| Crystal | System | Theory | Remark | Net spin on all the C atoms [electrons] | Net spin on all the Si atoms [electrons] |
|---|---|---|---|---|---|
| zinc blende SiC | carbon interstitial (C<sub>i</sub>), polytype 3C, defect charge 0, total spin 1, point group close to D2d | PBEsol on HSE06 geometries | not a gapped ground state in this method | 1.44 | 0.56 |